DFT results

Within r2SCAN+rVV10, the etch step (*O)SiF3 + COF2(g) → *OCOF + SiF4(g) (COF2 breaking the last Si-O back bond; once the site has reacted with 2 HF) on amorphous SiO2 with a surface F coverage of 4.1 nm⁻² (at the Si that starts bonded to F at 1.56, F at 1.57, F at 1.57 and O at 1.60 Å, whose 1.60 Å bond breaks, 1.45 nm² cell) (remark: one edge is a state of the slab's back; one patch of a glass that a learned potential made; one site of one small amorphous model; the surface is metastable, as it has a lower form) is found to have a calculated E_gap (thin slab, incl. surface states, before reaction) of 6.56 eV, a calculated transition-state bandgap of the thin slab with surface states of 6.44 eV and a calculated band gap Eg of the thin slab after reaction (surface states included, any gas-phase product removed) of 6.36 eV.
The etch step (*Ge)GeH2Cl → *GeCl + GeH2(g) (GeH2 leaving) on Ge(111) with a monolayer of H (one on each outermost Ge atom) (1.25 nm² cell) was studied in r2SCAN+rVV10 (remark: its k-points omit Γ, so the gap may be too wide; the saddle covers only part of the step), where its calculated transition-state bandgap of the thin slab with surface states equals 1.35 eV.
Within HSE06-D3(BJ)//r2SCAN+rVV10, the etch step ClF(g) → Cl (on the site's neighbour Si and a further Si) + F (on the site's own Si), with the surface's Si-Si parted, and Si-Cl formed (the first reaction of ClF near the Si-Si dimer bond of (*Si)2(*SiCl)SiCl) on Si(100)-(2×1), with one Cl on each dimer atom (1.18 nm² cell) (remark: a ligand bridges two atoms, which the equation doesn't show; its k-points omit Γ, so the gap may be too wide) is found to have a calculated gap between the highest occupied and lowest unoccupied levels of the thin slab with adsorbed products, including surface states of 1.95 eV.